Computed values

DD-r2SCAN + one-dimensional multiphonon theory with HSE06 coupling gives Li incorporated on the Ga sublattice in monoclinic gallium oxide (Ga site with 4 O ligands, mean bond length 1.84 Å, net spin moment 3 μB when the charge is +1 and 2 μB when it is 0, metastable geometry at charge 0) (remark: the spin is unsure; the host also self-traps holes; from an extrapolated curve; such values missed their lab check badly, and real capture can be far faster) a direct multiphonon-emission cross section for valence-band hole capture at 300 K, q = 0 of 1.4e-16 cm².

r2SCAN gives an O atom (bonded to 1 In, 1 Ga and 1 Zn; 3.48 Å from the defect) at an O vacancy (charge 0; the missing O was bonded to 1 Ga and 2 Zn; nearest metals Ga at 1.5 Å, Zn at 1.7 Å, Zn at 2.8 Å, In at 3.1 Å and Ga at 3.6 Å) in low-density a-InGaZnO4 (ρ = 4.75 g/cm³) (remark: such values missed their lab check; a learned potential made the glass) a C_Q(¹⁷O) of 4.51 MHz and an electric-field-gradient (EFG) asymmetry η of 0.59.

ωB97M-V/SMD//B3LYP-D4 gives the aqueous cleavage of the Ge-F bond of [GeF5-F]²⁻ by acid hydrolysis with H3O⁺ (reactants plus 3 explicit H2O, etchant conc. 1 M, dissociative mechanism) (remark: this method missed its lab check; the change with temperature is unreliable) a Gibbs free energy barrier at 80 °C (largest rise from the reactants or any preceding minimum) of 77.7 kJ/mol, a common logarithm of the transition-state theory (TST) rate per bond per second in 1 molar etchant at 80 °C of 1.4, a Gibbs free energy barrier at 160 °C (largest rise from the reactants or any preceding minimum) of 92.8 kJ/mol and a common logarithm of the transition-state theory (TST) rate per bond per second in 1 molar etchant at 160 °C of 1.8.

LDA predicts that perovskite CaTiO3 with 2 Ta for Ti and 1 Ca vacancy in 8 formula units (lowest arrangement found, stress-free, space group P1, pseudocubic axes a ≤ b ≤ c) (remark: the same calculation in r2SCAN+rVV10 missed its lab check; the cell is polar, so this may be a frozen ferroelectric's response) has a soft TO mode frequency for E ∥ a of 99 cm^-1, a frequency of the soft mode polarized along b of 118 cm^-1, a frequency of the c-polarised soft phonon of 219 cm^-1, a ratio of the soft-mode dielectric strength to the ionic permittivity along a of 0.15, a Δε_soft/ε_ion along b of 0.23 and a soft-mode share of the c-axis lattice permittivity of 0.20.

B2GP-PLYP-D3(BJ)//ωB97X-D3(BJ) predicts that the gas-phase dissociative electron attachment e⁻ + AlMe(nPr) → Al(nPr) + CH3⁻ (remark: not checked against measurements) has a thermochemical threshold at 0 K of 1.93 eV.

RPBE//r2SCAN+rVV10 predicts that the reaction Hf* + F* + CF3COOH(g) → Hf(CF3COO)* + HF(g) at a top Hf atom (originally bonded to 6 F) on HfF4(100) (1.52 nm² cell) (remark: not checked against measurements) has a ligand uptake energy (negative = exothermic) of 0.48 eV.

PBEsol ΔSCF on r2SCAN geometries gives Hf at a substitutional site in Si (silicon) (charge 0, atom: Si with 3 Si at 2.34 Å and 1 Hf at 2.59 Å, 2.6 Å from the defect) (remark: such values missed their lab check; one k-point can split like atoms by about 0.3 eV; the frozen core may make Si's shifts 10 to 20% too large) a Si 2p XPS chemical shift relative to the defect-free host of -0.63 eV.

HSE06 gives W incorporated on the Zr sublattice in monoclinic zirconia (net spin moment: 1 μB for charge +1, 2 μB for charge 0) (remark: the host also self-traps holes; such barriers missed their lab check, and real ones can be far lower) a ΔE_b for h⁺ capture (Marcus), initial charge state 0 of 1.71 eV.

transition-state theory on rev-vdW-DF2//r2SCAN+rVV10 gives the reaction [C2H3O2]* + AlMe3 → Me* + [C2H3O2]AlMe2* (AlMe3 = trimethylaluminium) at a full inhibitor layer of acetic acid (bound by AcOH → C2H3O2* + ½ H2; 6.7 per nm²), less one molecule per cell, on clean (111) facet of Cu (at a gas pressure of 10 Pa, in a 1.48 nm² simulation cell) (remark: not checked against measurements; with estimated vibrations) a log10 of the net rate per site in s⁻¹ at 150 °C, ignoring competing reactions of 1.1, a log10 of the net rate per site in s⁻¹ at 250 °C, ignoring competing reactions of 0.8 and a log10 of the net rate per site in s⁻¹ at 350 °C, ignoring competing reactions of 0.7.

B2GP-PLYP-D3(BJ)//ωB97X-D3(BJ) gives the gas-phase dissociative ionization e⁻ + TiCl(OH) → Ti(OH)⁺ + Cl + 2 e⁻ (remark: not checked against measurements) a thermochemical threshold at 0 K of 11.69 eV.

PBEsol on HSE06 geometries gives the N–H complex (N_O–H_i) in baddeleyite-type hafnium oxide (charge -1, spin 1/2, on the O site with 3 Hf at a mean 2.08 Å, about C1 symmetry, nucleus: Hf with 7 O at 2.02 to 2.26 Å, 3.31 Å from the atom with the most spin) (remark: this charge is never the stable one) a spin-up minus spin-down electron count in the atom's Voronoi cell of 0.071 electrons.

rev-vdW-DF2//r2SCAN+rVV10 predicts that the removal of one surface atom as GeO(g) on clean p(2×2)-reconstructed Ge(100) surface with asymmetric (buckled) dimers after uptake of 1.6 O atoms/nm² (A = 1.28 nm² per surface cell) (remark: not checked against measurements; a rebuilt layer, which a real surface needn't reach; an upper bound) has a ΔE_removal at the most favorable site found, with any ligands drawn from the surface of 2.79 eV.

r2SCAN predicts that Al diffusing interstitially in sinoite (disilicon dinitride oxide) (path: the lowest for long-range travel along one line, charge +1) (remark: not checked against measurements) has a diffusion barrier of 0.72 eV, a migration volume ΔV_m = ∂E_m/∂P of -0.2 Å^3, a ∂E_m/∂ε_biax in the (001) plane, tensile strain positive of -50 meV/% and a strain sensitivity of the diffusion (migration) barrier, ∂E_m/∂ε, uniaxial stress along [100], tension positive of 9 meV/%.

HSE06 ΔSCF on r2SCAN+rVV10 geometries gives a surface O atom (bonded to H and 2 Al, and to Hf of the adsorbate; donating 2 H bonds to O; level with the adsorbate-free surface's top heavy atom) beside the adsorbed product of the step O-H* + O-Hf(OH)3* → (O)2Hf(OH)2* + H2O (earlier: HfCl4 binds at O-H and loses Cl as HCl, then H2O replaces the grafted group's Cl with OH, releasing HCl (three times)) on hydroxyl-terminated α-Al2O3(0001) at a bridging OH coverage of 15.3 nm⁻² (adsorption density 0.73 nm⁻²) (remark: its lab check passed, but had no case like this; the product may have lower forms) a BE(O 1s) relative to E_vac of the surface prior to adsorption (single-line experimental calibration) of 535.81 eV and an O 1s chemical shift referenced to the substrate's own O 1s line of 1.65 eV.

harmonic transition-state theory on optB88-vdW//rev-vdW-DF2 gives the reaction Al(CH2CHCH2)I2* → AlI2* + CH2CHCH2* on Al/Co-terminated CoAl(110) (remark: the same calculation in rev-vdW-DF2 missed its lab check on barriers; a bond is so stretched that an adsorbate may be little more than its pieces; only an estimate, as no saddle converged) a log10 of the reverse rate constant in s⁻¹ at 300 °C, per site at unit coverages of 3.2.

r2SCAN+rVV10//rev-vdW-DF2 predicts that MoH2(cyclo[CCHCHCHCH])Cp adsorbed on Mo(111) (remark: the same calculation in rev-vdW-DF2 missed its lab check) has a reaction energy of formation from solid molybdenum, gaseous CH4 and gaseous H2 of 7.69 eV.